r²SCAN run on Mg2 Ni21 P6 [No. 225] finished: reflectance (450 nm) = 45 %, reflectance (550 nm) = 48 %, reflectance (633 nm) = 59 %, reflectance (650 nm) = 60 %